Computed values

| formula | case | theory | total IAO charge of the explicit outer hydration shell [e] |
|---|---|---|---|
| aqueous species AsO(PO$_{4}$)(OH)³⁻ | trigonal pyramidal, singlet, ligand bound by 1 phosphoryl O; ligand, in any protonation state: phosphate | ωB97M-V/SMD//B3LYP-D4 with 12 explicit outer waters | -0.96 |